compound, symmetry, system, functional, remark, ΔE_f [eV]
GeTiV, I4/mmm, "neutral Ge monovacancy, 30-atom host supercell, chemical potentials taken from the elemental phases", SevenNet-l3i5 (machine-learned potential), -, 3.2
Cr4TaTi, F-43m, "neutral Cr monovacancy, 24-atom host supercell, chemical potentials taken from the elemental phases", HSE06, doubtful: it includes the strain energy of another functional's geometry, 2.9
Se5TeY5, P-1, "neutral Y monovacancy (site 2 of 3), 33-atom host supercell, chemical potentials taken from the elemental phases", PET-MAD-S 1.6 (machine-learned potential), -, 1.3
Mo4S5Te3, Pm, "neutral Te on the S site (site 5 of 5), 24-atom host supercell, chemical potentials taken from the elemental phases", HSE06+D3(BJ), doubtful: it includes the strain energy of another functional's geometry, 0.7
GeSi6Sn3, Cm, "neutral Si monovacancy (site 2 of 6), 30-atom host supercell, chemical potentials taken from the elemental phases", PBEsol, doubtful: a label or description may not fit the structure that was computed, 1.2
Nb14RuPt, Cmmm, "neutral Nb vacancy (site 6 of 6), 32-atom cell, from the pure elements", PET-MAD-S 1.6 (machine-learned potential), -, 2.6
MoNb2W, P4/mmm, "neutral Nb monovacancy, 32-atom host supercell, chemical potentials taken from the elemental phases", PBEsol, -, 4.9
Sc2SbBi, R-3m, "neutral Sc vacancy, 28-atom cell, from the pure elements", r2SCAN, -, 3.7
In2PdY6, P-62m, "neutral In monovacancy, 27-atom host supercell, chemical potentials taken from the elemental phases", PET-OMat-S (machine-learned potential), -, 2.3
Ca2LaAlN, P4/mmm, "neutral Al vacancy, 30-atom cell, from the pure elements", TM, doubtful: it includes the strain energy of another functional's geometry, 0.8
Cd2HgSeTe2, P3m1, "neutral Cd monovacancy (next to 4 Se), 36-atom host supercell, chemical potentials taken from the elemental phases", TM, doubtful: it includes the strain energy of another functional's geometry, 2.9
CsF6LaPb, P3, "neutral La self-interstitial, 27-atom host supercell, chemical potentials taken from the elemental phases", PBEsol, -, -0.5